Calculated properties

| crystal | theory | result |
|---|---|---|
| ML MoS₂/As(011̄2) interface | r²SCAN+rVV10 | rigid work of separation 0.389 J/m²; monolayer–substrate separation 3.22 angstrom; contact work function 4.59 eV; vacuum level (VL) shift due to the added sheet 0.0233 eV |
| monoclinic MgWO₄(010)/cubic BAs(110) | r²SCAN+rVV10 | ideal work of separation 0.493 J/m²; minimum interfacial distance 1.45 angstrom; dipole-induced potential shift at the interface -1.11 eV |